With r²SCAN, we obtain for the (10-10) surface of Ta36AuSi17C18 [P-6m2] a surface energy per unit area of 2.16 J/m2.
With r²SCAN, we obtain for cubic IrGa2(311) [Fm-3m] (remark: perhaps lowered by a distortion) a surface energy per unit area of 1.17 J/m2.
With r2SCAN+rVV10, we obtain for the (100) surface of Au3TaSe4 [P-43m] (remark: may be polar) a surface energy per unit area of 0.53 J/m2.
With r²SCAN, we obtain for the (112) surface of Ir2Ga2Sn [P-4c2] a surface energy per unit area of 1.49 J/m2.
Calculations on the (213) surface of Ni4PtB3 [I4/mcm] (no spin) with r²SCAN yield a surface energy per unit area of 1.52 J/m2.
With r²SCAN, we obtain for the (111) surface of Al2SF4 [P42/n] a surface energy per unit area of 0.64 J/m2.
Calculations on monoclinic Tl6Cd2Br3Cl7(10-1) [Pm] with r2SCAN+rVV10 yield a surface energy per unit area of 0.31 J/m2.
With r²SCAN, we obtain for the (023) surface of SrCe2O4 [Cmcm] a surface energy per unit area of 0.91 J/m2.
Calculations on trigonal Na15MgRh8F48(10-11) [P312] with r²SCAN yield a surface energy per unit area of 0.36 J/m2.
Calculations on trigonal Cs2Ag(10-13) [P-3m1] with r2SCAN+rVV10 (remark: perhaps lowered by a distortion) yield a surface energy per unit area of 0.15 J/m2.
Calculations on tetragonal BaSr2BiBr3(001) [P4/mmm] with r²SCAN yield a surface energy per unit area of 0.20 J/m2.
With r²SCAN, we obtain for the (110) surface of YInO3 [Pnma] a surface energy per unit area of 1.51 J/m2.
With r²SCAN, we obtain for the (100) surface of Si33C31 [P-43m] (remark: may be polar) a surface energy per unit area of 3.49 J/m2.
With r²SCAN, we obtain for baddeleyite-type TaON(111) a surface energy per unit area of 1.57 J/m2.
Calculations on tetragonal K2CuSbSe4(101) [I-4] with r²SCAN yield a surface energy per unit area of 0.23 J/m2.
With r²SCAN, we obtain for orthorhombic LaDyAl2O6(211) [Pmn21] a surface energy per unit area of 1.55 J/m2.